## hexagonal LaIrGe (space group No. 187)
optPBE-vdW results
mean atomic volume: 22.8 Å³/atom

## tetragonal TaVMoRu (space group No. 99)
PET-MAD-S 1.6 (machine-learned potential) results
remark: without LO-TO splitting
highest phonon wavenumber at q = 0 (without LO–TO splitting): 275 cm⁻¹